C15H13Br4NO4 in P-1 / r2SCAN+rVV10 shifted to the HSE06 gap / onset of direct absorption at 1 per μm 3.32 eV / calculated onset above band gap 0.01 eV / onset of direct absorption at 10 per μm 3.37 eV / direct absorption at 589 nm 0.00 per μm / efficiency of an ideal solar cell 0.5 μm thick by direct absorption 2.2 %
monoclinic Ca2N2O11Ti6 in Cm, No. 8 / r2SCAN shifted to the HSE06 gap / onset of direct absorption at 1 per μm 3.94 eV / calculated onset above band gap 0.34 eV / onset of direct absorption at 10 per μm 4.08 eV / direct absorption at 589 nm 0.00 per μm / efficiency of an ideal solar cell 0.5 μm thick by direct absorption 0.1 %
LiYbAlCl6 in P-31c / r2SCAN shifted to the HSE06 gap+SOC / onset of direct absorption at 1 per μm 2.88 eV / calculated onset above band gap 0.00 eV / onset of direct absorption at 10 per μm 2.96 eV / direct absorption at 589 nm 0.00 per μm / efficiency of an ideal solar cell 0.5 μm thick by direct absorption 5.5 %
rhombohedral F12Fr2Ga3Na in R-3m, No. 166 / r2SCAN shifted to the HSE06 gap / onset of direct absorption at 1 per μm 8.09 eV / calculated onset above band gap 0.20 eV / onset of direct absorption at 10 per μm 8.93 eV / direct absorption at 589 nm 0.00 per μm / efficiency of an ideal solar cell 0.5 μm thick by direct absorption 0.0 %
monoclinic Be4P6S18 in C2/m, No. 12 / r2SCAN+rVV10 shifted to the HSE06 gap / onset of direct absorption at 1 per μm 3.13 eV / calculated onset above band gap 0.37 eV / onset of direct absorption at 10 per μm 3.80 eV / direct absorption at 589 nm 0.00 per μm / efficiency of an ideal solar cell 0.5 μm thick by direct absorption 3.5 %
RbPmMgBr6 in P-31c / r2SCAN+rVV10 shifted to the HSE06 gap (remark: 4f levels left out) / onset of direct absorption at 1 per μm 5.46 eV / calculated onset above band gap 0.08 eV / onset of direct absorption at 10 per μm 5.59 eV / direct absorption at 589 nm 0.00 per μm / efficiency of an ideal solar cell 0.5 μm thick by direct absorption 0.0 %
monoclinic BaLiO3Pr in P2_1/m, No. 11 / r2SCAN shifted to the HSE06 gap (remark: 4f levels left out) / onset of direct absorption at 1 per μm 4.52 eV / calculated onset above band gap 0.46 eV / onset of direct absorption at 10 per μm 5.37 eV / direct absorption at 589 nm 0.00 per μm / efficiency of an ideal solar cell 0.5 μm thick by direct absorption 0.0 %
monoclinic Cl5CsCuLa in C2/c, No. 15 / r2SCAN+rVV10 shifted to the HSE06 gap / onset of direct absorption at 1 per μm 3.91 eV / calculated onset above band gap 0.02 eV / onset of direct absorption at 10 per μm 4.05 eV / direct absorption at 589 nm 0.00 per μm / efficiency of an ideal solar cell 0.5 μm thick by direct absorption 0.1 %
monoclinic Cl5LiPuTl in C2/c, No. 15 / r2SCAN+rVV10 shifted to the HSE06 gap / onset of direct absorption at 1 per μm 3.83 eV / calculated onset above band gap 0.31 eV / onset of direct absorption at 10 per μm 6.20 eV / direct absorption at 589 nm 0.00 per μm / efficiency of an ideal solar cell 0.5 μm thick by direct absorption 0.5 %
triclinic Cl10PTa in P-1, No. 2 / r2SCAN+rVV10 shifted to the HSE06 gap / onset of direct absorption at 1 per μm 4.08 eV / calculated onset above band gap 0.18 eV / onset of direct absorption at 10 per μm 4.38 eV / direct absorption at 589 nm 0.00 per μm / efficiency of an ideal solar cell 0.5 μm thick by direct absorption 0.0 %
Fr5TlF6 in C2/m / r2SCAN shifted to the HSE06 gap / onset of direct absorption at 1 per μm 5.99 eV / calculated onset above band gap 0.04 eV / onset of direct absorption at 10 per μm 6.05 eV / direct absorption at 589 nm 0.00 per μm / efficiency of an ideal solar cell 0.5 μm thick by direct absorption 0.0 %
trigonal CrKO8W2 in P-3m1, No. 164 / r2SCAN+U shifted to the HSE06 gap / onset of direct absorption at 1 per μm 4.89 eV / calculated onset above band gap 0.22 eV / onset of direct absorption at 10 per μm 5.51 eV / direct absorption at 589 nm 0.00 per μm / efficiency of an ideal solar cell 0.5 μm thick by direct absorption 0.0 %